When neutral manganese on the tungsten site in Mn$_{4}$CrW (F$\bar{4}$3m, #216) (24-site supercell) is calculated with HSE06, the density of states N(E) averaged over approximately E$_{F}$ ± 0.4 eV is 0.428 states/eV per atom, the near-E$_{F}$ spin polarization is 49.40 % and the max. atomic spin moment m$_{s}$ is 3.616 Bohr magnetons.

When a zirconium-on-tantalum substitution (site 1 of 2) in MoWTaP$_{3}$ (P$\bar{6}$m2, #187) (1/6 substitution) is calculated with r2SCAN, the density of states N(E) averaged over approximately E$_{F}$ ± 0.4 eV is 0.405 states/eV per atom.